compound & symmetry & system & theory & remark & result \\
\hline
Al-for-Ti substitution at the (011) twin interface in TiSi₂ with the C54 structure & - & one impurity atom per 1.13 nm², a being the shortest cell edge and c the longest & GGA-PBEsol & not checked against measurements; the fracture surfaces are metastable & Rice-Wang change in the work of separation per solute atom (negative if embrittling) (solute left where the cleavage finds it) -1.93 eV \\
gas-phase reaction Ta(NtBu)(NEt2)3 + HF → Ta(NtBu)F(NEt2)2 + HNEt2 & - & - & r²SCAN-D4//PBE0-D3(BJ) & not checked against measurements; the reactants first form a complex; the barrier from the reactants' complex may be much higher & activation enthalpy at 298 K (one step, from separated reactants) -44.7 kJ/mol \\
In-Ga-Zn oxide (amorphous, 1:1:2 metal atomic ratio) & - & O atom (bonded to 2 Ga and 1 Zn at 1.85 to 1.93 Å), non-defective cell, melt-quench realization 6 & r²SCAN & such values missed their lab check; a learned potential made the glass & quadrupole coupling C_Q of ¹⁷O 5.72 MHz; field-gradient asymmetry η 0.38 \\
rutile-phase TiO₂ containing 1 Al in place of Ti and 1 F in place of O per 8 formula units & - & most stable structure found, monoclinic Cm, (110) film epitaxially constrained to IrO₂, axes referred to ideal rutile with a ≤ b & LDA & not checked against measurements; the cell is polar, so this may be a frozen ferroelectric's response; undoped rutile TiO2 comes out much too soft; includes local shifts around the defects & ionic polarization from formal charges 35.8 μC/cm² \\
w-Al₀.₆₇Sc₀.₃₃N with Zn at 18.8% of the metal sites and charge-balancing vacancies at 6.25% of the N sites & - & stress-free, single Al₂₃Sc₁₆Zn₉N₄₅ special quasirandom structure, collective polarization reversal through the hexagonal-BN-like intermediate & GGA-PBEsol & not checked against measurements & switching barrier 28.3 meV per formula unit; energy of the reversed state relative to the start, with the dopants left in place 2.7 meV per formula unit \\
In-Ga-Zn oxide (amorphous, 1:2:1 metal atomic ratio) & - & In atom (bonded to 6 O; 3.78 Å from the defect) at interstitial H (charge -1; as a hydroxyl; nearest metals Ga at 2.3 Å, In at 2.4 Å, Ga at 2.6 Å, Zn at 2.6 Å and In at 2.6 Å) & r²SCAN & not checked against measurements; a learned potential made the glass; metals trap two of the electrons, and in HSE06 such forms are almost never as stable as charge +1; includes a lasting rearrangement of the glass; without the cell's charged background, about 0.2 eV higher per unit of positive charge; with the core hole its sign may differ & initial-state In 1s binding-energy shift (relative to its element's mean in the defect-free film) 0.05 eV; initial-state In 1s binding-energy shift (relative to the same atom without the defect) 0.34 eV \\
reactant complex of the gas-phase protolysis Rh(acac)(cod) + CH3OH → Rh(CH3O)(cod) + Hacac & - & singlet; Hacac: acetylacetone (enol), acac: acetylacetonate, cod: 1,5-cyclooctadiene & ωB97X-D3(BJ) & - & entropy at 298 K and 1 bar relative to the separated reactants -146.6 J/(mol K); total Hirshfeld charge on the first reactant's atoms 0.07 e \\
monoclinic ZrO₂, space group P21/c, with Ca on 3.12% and Nb on 6.25% of cation sites & - & cell and ions relaxed to zero stress, single Zr₂₉Nb₂CaO₆₄ SQS cell & LDA & - & mean static permittivity (at fixed strain) 20.3; lowest principal static permittivity (at fixed strain) 16.3; middle principal static permittivity (at fixed strain) 21.3; highest principal static permittivity (at fixed strain) 23.3 \\
hydroxylated monoclinic HfO2(-111), with 2.3 terminal OH and 2.3 bridging OH per nm², then modified (OH replaced by Cl: 3.1 per nm²) & - & recoil ejection of Cl from the surface, 6.889 eV primary knock-on atom Cl, 0.28 Å deeper than the outermost atom, 2 Cl–Hf bonds to the slab, directed along the normal toward vacuum, 1.31 nm² cell, 0 K, one simulation & r²SCAN molecular dynamics & the fragment may still share charge with the slab where its flight was stopped & kinetic energy of the Cl along the normal (at 8.75 fs) 6.18 eV; kinetic energy of the Cl along the normal (at 17.75 fs) 5.04 eV; kinetic energy of the Cl along the normal (at 28.25 fs) 3.98 eV; kinetic energy of the Cl along the normal (at 38.75 fs) 3.25 eV; kinetic energy of the Cl along the normal (at 52.25 fs) 2.62 eV; kinetic energy of the Cl along the normal (at 65.75 fs) 2.21 eV \\
gaseous AsEt3 & - & name: triethylarsine & PBE0-D3(BJ)//ωB97X-D3(BJ) & - & vertical ionization energy 8.18 eV; adiabatic ionization energy 7.51 eV \\
Si(100)-(2×1), with one F on each dimer atom & - & etch step (*Si)SiF3 + H2O(g) → *SiH + SiF3(OH)(g) (H2O breaking the last Si-Si back bond; once the site has reacted with 2 F2), 1.18 nm² cell & HSE06-D3(BJ)//r²SCAN+rVV10 with a ωB97M-V cluster correction & not checked against measurements & adsorption energy before reaction (negative if bound) -0.33 eV \\
β-Si3N4 & P63/m & Os on Si's site, net spin 2 μB at charge +2 and 1 μB at charge +1 & r²SCAN & the spin is unsure; one charge would lose its carrier to a band; such energies were too low in their lab check & vertical emission energy if radiative (electron capture at charge +2) 4.67 eV; vertical photoionization energy (hole release from charge +2) 0.32 eV \\
aqueous conversion of [Cu(C3H3O4)(H2O)4]⁺ (square pyramidal, doublet, ligand bound by 1 carboxyl O, protonated at carboxyl O) to [Cu(C3H3O4)(H2O)5]⁺ (octahedral, doublet, ligand bound by 1 carboxyl O, protonated at carboxyl O) & - & balanced by liquid water; ligand, in any protonation state: malonate & ωB97M-V/SMD//B3LYP-D4 with no outer waters & not checked against measurements & standard Gibbs energy change at 25 °C 4.7 kJ/mol \\
WOI2 adsorbed on Si-terminated tetragonal WSi2(112) & - & - & optB88-vdW//rev-vdW-DF2 & the same calculation in rev-vdW-DF2 missed its lab check; the surface itself rearranges; some starts fell apart, so it may be short-lived & adsorption energy (negative if bound) -4.64 eV; formation energy (against W(s), HI(g), H2O(g) and H2(g)) -3.45 eV \\
In-Ga-Zn oxide (amorphous, 4:2:3 metal atomic ratio) & - & O atom (bonded to 3 In and 1 Ga; 3.34 Å from the defect) at an O vacancy holding one H (charge +1; as H on metal; the missing O was bonded to 3 In and 1 Zn; nearest metals In at 2.1 Å, In at 2.3 Å, Zn at 2.4 Å, In at 2.7 Å and Zn at 3.1 Å) & r²SCAN & not checked against measurements; a learned potential made the glass; without the cell's charged background, about 0.2 eV higher per unit of positive charge; with the core hole its sign may differ & initial-state O 1s binding-energy shift (relative to its element's mean in the defect-free film) -0.18 eV; initial-state O 1s binding-energy shift (relative to the same atom without the defect) -0.03 eV \\
underdense amorphous InGaZnO₄ of density 5.24 g/cm³ & - & Ga atom (bonded to 4 O at 1.77 to 1.93 Å), non-defective cell, melt-quench realization 7 & LAK on r²SCAN geometries & such values missed their lab check; a learned potential made the glass & quadrupole coupling C_Q of ⁷¹Ga 21.0 MHz \\
HfO₂/SiO₂ on strained Si₀.₇₅Ge₀.₂₅(001) with the in-plane lattice constant of Si & - & Si atom (bonded to 1 H at 1.46 Å and 3 O at 1.61 to 1.62 Å; bonded to the added H; 2.9 Å into the amorphous SiO2 from the SiO2/HfO2 interface nearest the channel's upper face) at interstitial H (charge -1; 2.2 Å into the amorphous SiO2 from the Si0.75Ge0.25/SiO2 interface at the channel's upper face) in a stack & r²SCAN ΔSCF on HSE06 geometries & atoms' shifts narrowly missed their lab check; one small model of the interface; the alloy is an ordered stand-in; includes a wider rearrangement of the stack; atoms move off their sites; the frozen core made Si's shifts 12% too large in test molecules; includes this model's interface dipole & core-level Si 2p binding-energy shift (relative to the mean line inside the Si0.75Ge0.25 without the defect) 3.10 eV \\
Zr5Ge3 & P63/mcm & r2SCAN structure & LAK + Boltzmann transport with a constant mean free path & not checked against measurements & transverse orbital magnetoresistance Δρ/ρ (averaged over three axes, with field times mean free path at 100 T nm) 1.7 %; transverse orbital magnetoresistance Δρ/ρ (averaged over three axes, with field times mean free path at 1000 T nm) 40 %; longitudinal orbital magnetoresistance Δρ/ρ (averaged over three axes, with field times mean free path at 100 T nm) 0.59 %; longitudinal orbital magnetoresistance Δρ/ρ (averaged over three axes, with field times mean free path at 1000 T nm) 12 % \\
c-BN & - & Ni(B) defect, neutral defect with 3 unpaired electrons, concentration 1 × 10²⁰ cm⁻³ & r²SCAN + T-matrix and Boltzmann transport & this method missed its lab check; leaves out scattering by the defect's spin or reorientation & lattice thermal conductivity at 300 K (free paths limited by boundaries to 20 nm) 56.6 W/(m K); lattice thermal conductivity at 300 K (free paths limited by boundaries to 100 nm) 137 W/(m K); lattice thermal conductivity at 300 K (free paths limited by boundaries to 1000 nm) 236 W/(m K) \\
Al₀.₇₅Sc₀.₂₅N (wurtzite), Ga content 16.7% of cation sites & - & (0001) growth plane, -3% biaxial strain, one quasi-random Al₂₈Sc₁₂Ga₈N₄₈ simulation cell, free of domain walls & LDA & not checked against measurements & elastic constant C11 351 GPa; elastic constant C12 178 GPa; elastic constant C13 141 GPa; elastic constant C33 330 GPa; elastic constant C44 76 GPa \\
gas-phase dissociative ionization e⁻ + SnH3(NMe2) → SnH2(NMe2) + H⁺ + 2 e⁻ & - & - & PBE0-D3(BJ)//ωB97X-D3(BJ) & not checked against measurements & thermochemical threshold energy at 0 K 16.47 eV \\
SiO₂(101) surface (α-cristobalite) bearing 4.9 OH/nm² as single silanols & - & reaction O-H* + ZrCp(NMe2)3 → O-Zr(C5H5)(NMe2)2* + HNMe2 (first ligand exchange), surface cell area 1.63 nm² & RPBE//r²SCAN+rVV10 & not checked against measurements & adsorption energy before reaction (negative if bound) 0.32 eV; reaction energy (from the separated reactants to the separated products) -0.92 eV; reaction energy (from the separated reactants to the separated products, at the best site found) -0.89 eV; reaction energy (from the separated reactants to the adsorbed products, before desorption) 0.74 eV; desorption energy of the gaseous product -1.67 eV \\
zinc-blende GaP & F-43m & C on Ga's site, charge +1, no free-carrier scattering, 1e20 defects/cm³ & PBEsol (partly with r²SCAN force constants) + T-matrix and Boltzmann transport & the same calculation in r2SCAN missed its lab check on dopants that give free carriers; the defect's scattering is probably a little low & reduction of the lattice thermal conductivity at 300 K 46 %; added thermal resistivity at 300 K 8.7 m K/kW \\
hydroxylated MgO(111), with 13.1 bridging OH per nm² & - & band of the Si-O stretch of O bonded to three Mg and Si (one mode per cell) at the reacting site after the step O-H* + SiMe3(NMe2) → O-SiMe3* + HNMe2, 0.9 nm² cell & GGA-PBEsol & the product may have lower forms & mean length of the stretching bonds 1.630 Å \\
4H-SiC & P6₃mc & Fe(Si) defect, 4H, Si(h) site, q = +1, S = 1/2, n_def = 1×10²⁰ cm⁻³, no phonon-carrier scattering & r²SCAN + T-matrix and Boltzmann transport & this method missed its lab check on dopants that give free carriers; the defect's scattering is probably a little low; leaves out scattering by the defect's spin or reorientation & mean phonon-defect scattering rate (2 THz) 0.15 ns⁻¹; mean phonon-defect scattering rate (3 THz) 0.89 ns⁻¹; mean phonon-defect scattering rate (4 THz) 4.0 ns⁻¹; mean phonon-defect scattering rate (6 THz) 140 ns⁻¹; mean phonon-defect scattering rate (8 THz) 110 ns⁻¹; mean phonon-defect scattering rate (12 THz) 82 ns⁻¹ \\
BH₂OC(CH₃)(CHC(CH₃)(O))* → acac* + BH₂* on Ir(211) & - & acac: acetylacetonate & harmonic transition-state theory on optB88-vdW//rev-vdW-DF2 & the same calculation in rev-vdW-DF2 missed its lab check on barriers; the barrier may be far too high, as the path may not begin at the reactant's lowest pose; the saddle is mainly another motion than the bond's breaking; further bonds break past the saddle & log10 of the backward rate constant in s⁻¹ (300 °C, per site at unit coverages) 4.4; log10 of the reaction probability per collision from the gas (300 °C) 0.0 \\
F-43m 3C-SiC with 1.56% Sb occupancy of the C site (7.6×10²⁰ cm⁻³) & - & periodic charge-neutral doping, pristine r2SCAN lattice constants, SOC not included & LAK on r²SCAN geometries & not checked against measurements & shift of the conduction band edge on doping (aligned at the host's cores) -0.109 eV; spectral weight kept by the conduction band edge 98 %; share of the conduction band edge on Sb 2.6 % \\
In-Ga-Zn oxide (amorphous, 5:1:3 metal atomic ratio) & - & O atom (bonded to 3 In and 1 Zn at 1.97 to 2.28 Å), non-defective cell, melt-quench realization 4 & HSE06 on r²SCAN geometries & such values missed their lab check; a learned potential made the glass & quadrupole coupling C_Q of ¹⁷O 2.34 MHz \\
Al₃YN₄ & Cm & Ni(Y) defect, alloy with ordered site occupancies & G0W0 from r²SCAN + r²SCAN relaxation energies & less sure for a partly filled d or f shell; a charge may not be stable; an unsure finite-size correction; the carriers may be the host's own; the host's gap may be too narrow; not converged with the cell's size; not checked against measurements & transition level above valence band (+4/+3) -0.09 eV \\
surface reaction CH₃CH₂CH₂_ads → CH₃CHCH₂_ads + H_ads on NiSi(010) terminated by both Ni and Si atoms (axis convention b < a < c) & - & - & rev-vdW-DF2 & this method missed its lab check & activation barrier from the adsorbed reactant 1.21 eV \\
the gas-phase protolysis Si(CH3)3(N(CH3)2) + HCOOH → Si(CH3)2(N(CH3)2)(OCHO) + CH4 & - & - & PW6B95-D3(BJ)//ωB97X-D3(BJ) & - & reaction enthalpy at 298 K -124.0 kJ/mol \\
AlH₂(acac) on Al/Co-terminated CoAl(110) & - & acac: acetylacetonate & rev-vdW-DF2 & some starts fell apart, so it may be short-lived & shortest bond from adsorbate Al to surface Co 2.35 Å; shortest bond from adsorbate Al to surface Al 2.83 Å; shortest bond from adsorbate H to surface Co 1.53 Å; longest C-C bond length within the adsorbate 1.49 Å; Al-O bond length within the adsorbate 1.83 Å; C-O bond length within the adsorbate 1.30 Å \\